Simulation summary

Q: What does r²SCAN give for Al2PtSr (Cmcm, No. 63)?
A: The lightness in the CIE L*a*b* color space is 76, the CIE a* is 3, the b* (CIELAB color) is 12 and the chroma C* is 12.